{"compound": "B diffusion along the coincidence interface of Rh(111) with two sheets of graphene", "system": "matched at 13:16 surface cells, rotated by 13.9°, graphene strained by -1.6% and -1.6%", "method": "RPBE+D4", "remark": "the same calculation in r2SCAN missed its lab check; an idealized interface; its electronic state is unsure; its dispersion energy is unsure", "migration activation energy E_m of the B interstitial along [-101] [eV]": 0.97, "migration activation energy E_m of the B interstitial along [1-21] [eV]": 0.97}